Compound, Symmetry, Theory, Unit cell dimension a [Å], Lattice parameter b [Å], c lattice constant [Å], Crystal density [g cm⁻³], Average nearest-neighbor distance [Å], Lattice parameter β (conventional cell) [°]
Mo3SSe7Ti, Cm, r²SCAN+D3(BJ), 26.16, 3.317, 5.784, 6.245, 2.495, 102.8